| compound | symmetry | system | method | remark | result |
|---|---|---|---|---|---|
| D023 hafnium trialuminide | - | - | optB88-vdW//rev-vdW-DF2 | not checked against measurements | Gibbs formation energy at 200 °C, harmonic phonons -0.375 eV per atom; Gibbs formation energy at 300 °C, harmonic phonons -0.369 eV per atom; Gibbs formation energy at 400 °C, harmonic phonons -0.364 eV per atom |
| an extra Ru atom in amorphous ZrO2 | - | Fermi level at mid-gap | r²SCAN+rVV10 on r²SCAN geometries | not checked against measurements; a learned potential made the glass | preferred charge state 2 e |
| Si–O bond cleavage in the silicon oxynitride cluster model Si(NHSiH3)2(OH)-OSiH3 by H3PO4 in aqueous solution | - | 3 further explicit waters, etchant at 1 mol/L, an alternative to the lowest path found, associative path | r²SCAN-D4/SMD//B3LYP-D4 | this method missed its lab check | ΔG‡ at 25 °C (maximum rise in G from the reactants or any prior minimum) 62.7 kJ/mol |
| InGaZnO4 (amorphous) | - | reaction Ga-O + H2 → Ga-H + H-O of one molecule with one Ga-O bond, mean over 3 typical bonds | r²SCAN on r²SCAN+rVV10 geometries | barely checked against measurements; a learned potential made the glass; probably about 0.2 eV too low, to judge by coupled cluster on molecules; the search is unsure in glasses with a metal; reducing the cations instead may be far more favourable; at some sites the attacked bond doesn't fully break | saddle-point energy (isolated molecule + pristine glass taken as zero) 2.23 eV |
| beta-Si3N4 | P63/m | Si on N's site next to interstitial O, charge 0, spin 1/2, on the N site with 3 Si at a mean 1.74 Å, about C1 symmetry | r²SCAN on HSE06 geometries | this charge is never the stable one | sum of N atomic spin populations 0.24 electrons; sum of O atomic spin populations 0.05 electrons; sum of Si atomic spin populations 0.71 electrons |
| HBr on unpassivated, bare Co(0001) | - | coverage 1.19 per nm², intact | r²SCAN+rVV10 | at best metastable, as a reacted form is lower in r2SCAN+rVV10 | Bader net charge on the adsorbed molecule or its fragments 0.04 e; Δφ upon adsorption -0.62 eV; size of the Hirshfeld-partitioned spin moment on the adsorbed species 0.02 Bohr magnetons |
| the gas-phase dissociative electron attachment e⁻ + SiH3(OiPr) → SiH3⁻ + OiPr | - | - | PBE0-D3(BJ)//ωB97X-D3(BJ) | not checked against measurements | thermodynamic energy threshold E_thr at 0 K 3.16 eV |
| an isolated pair of neutral Cr and Cu atoms | - | lowest electronic state found, relative to the separate atoms | scalar-relativistic PBE0 | not checked against measurements | V(r = 0.25 Å) 7554.6 eV; V(r = 0.3 Å) 4873.8 eV; V(r = 0.35 Å) 3321.5 eV; V(r = 0.4 Å) 2362.7 eV; V(r = 0.45 Å) 1644.5 eV; V(r = 0.5 Å) 1149.2 eV |
| the reaction CH3N(CH2)CCHN(CH2)CH2* → CH3N(CH)CCHN(CH2)CH2* + H* on Ni-terminated δ-Ni2Si(100) (axes b < a < c) | - | - | harmonic transition-state theory on optB88-vdW//rev-vdW-DF2 | the same calculation in rev-vdW-DF2 missed its lab check on barriers | log10 of the forward rate coefficient in s⁻¹ at 200 °C 7.3; log10 of the forward rate coefficient in s⁻¹ at 300 °C 8.3; log10 of the forward rate coefficient in s⁻¹ at 400 °C 8.9; log10 of the reverse reaction rate per site in s⁻¹ at unit coverages and 300 °C 10.0 |
| gold cluster containing 6 atoms, supported on copper(111) | - | lowest form found, unreacted with the surface | PBEsol | the same calculation in r2SCAN+rVV10 missed its lab check; a larger cell may hold a lower, longer shape | energy released per atom when isolated adatoms aggregate into the cluster (positive if exothermic) 0.26 eV; ΔE for detaching one adatom to infinite separation on the surface 0.48 eV; ΔE per atom relative to bulk metal 0.15 eV; cohesive energy per atom of the adsorbed cluster, including its bonding to the surface, vs. free atoms (positive = bound) 3.58 eV; energy to split into supported clusters of 4 and 2 atoms 0.75 eV; energy to split into supported clusters of 3 and 3 atoms 0.61 eV |
| a-Ga2O3 | - | O atom (neighbours Ga at 1.82 Å (which has 4 O), Ga at 1.98 Å (5 O), Ga at 2.00 Å (5 O)), defect-free, quenched sample 4, 1 eV broadening, energy scale calibrated to ZnO's measured peak | r²SCAN with half a core hole | such values missed their lab check; a learned potential made the glass | O K-edge XANES onset energy at σ = 0.25 Mb 532.25 eV; O K-edge XAS centroid (528–548 eV) 539.44 eV; position of the 1st of 3 absorption peaks at the O K edge 534.1 eV; O K-edge absorption peak energy (2nd of 3 peaks) 536.9 eV; E_peak (O K-edge absorption, peak 3 of 3) 540.9 eV |
| monoclinic hafnium dioxide | - | Te replacing O (TeO), on the O site with 3 Hf neighbours at a mean 2.08 Å, net spin 0 μB at charge 0 and 1 μB at charge -1 | HISS | the host also self-traps holes; such values missed their lab check | classical (Franck-Condon) emission energy for radiative hole capture at charge -1 5.09 eV |
| gaseous SnF(OH)2 | - | name: fluorodihydroxotin | B2GP-PLYP-D3(BJ)//ωB97X-D3(BJ) | not checked against measurements | vertical IE 9.60 eV; adiabatic ionization potential 8.69 eV; vertical first electron affinity 2.60 eV; adiabatic electron affinity Eea 3.37 eV; vertical detachment energy of the anion 3.96 eV |
| RuAl | Pm-3m | Pt migration by the vacancy mechanism, on Al's site, paired with a vacancy of Al | r2SCAN | not checked against measurements; a lower, disordered structure isn't counted; a structure wasn't relaxed in its final electronic state; an upper bound; activation energies built on it missed their lab check | migration barrier in all three dimensions 3.48 eV; highest transition-state energy among the impurity hops, referenced to the ground-state impurity–vacancy complex 1.53 eV |
| clean (110) surface of tungsten | - | surface W atom (bonded to 10 W, and to N of the adsorbate; 0.1 Å above the adsorbate-free surface's top heavy atom) beside intact adsorbed SiMe3(NHSiMe3), coverage 0.88 per nm² | r²SCAN ΔSCF on r²SCAN+rVV10 geometries | its lab check passed, but had no case like this; at best metastable, as a reacted form is lower | tungsten 4f7/2 electron binding energy below the Fermi level after calibration against a single experimental peak 31.32 eV; tungsten 4f7/2 core-electron binding energy shift (ΔCEBE) from the same level in the substrate -0.07 eV; W 4f7/2 BE shift from the substrate line (initial-state part only) 0.13 eV; W 4f7/2 final-state shift vs. the substrate line -0.20 eV |
| adsorbate-free Nb(110) | - | etch step XeF2(g) → F (on 3 Nb) + XeF (on 3 Nb) (XeF2 breaking its Xe-F bond), 1.23 nm² cell | r²SCAN+rVV10 | not checked against measurements; no saddle was found | activation energy from the initial state 0.00 eV |